Calculated properties

According to r2SCAN, YPdGa (space group P-62m) (-1.6% biaxial strain in the (0001) plane) has an a of 7.218 angstrom, a c lattice constant of 3.851 angstrom, a ρ of 7.598 g/cm^3, an average distance from each atom to its closest neighbor of 2.758 angstrom, a minimum distance from Y to its nearest neighbors of 2.910 angstrom and a longest center-to-vertex distance in the Y coordination polyhedron of 3.225 angstrom.